r²SCAN shifted to the HSE06 gap predicts that NaLiCdF4 [Imma, No. 74] has a n(0) of 1.43, a high-frequency dielectric constant ε∞ of 2.04, a n at 589 nm of 1.44, a birefringence Δn at long wavelengths of 0.013, a 589 nm birefringence of 0.014 and an Abbe number (νd) of 75.
r²SCAN predicts that TiPd8Zn2 [Immm, No. 71] has a cell volume per atom of 15.0 Å3/atom.
r²SCAN predicts that Ca3PtSn3Ge2 [P-62m, No. 189] has a ΔHf of -0.68 eV per atom.
r²SCAN predicts that La2RhAgIn [P21/m] has a Re εr at 633 nm wavelength of 1.0 and an imaginary dielectric function ε2(633 nm) of 17.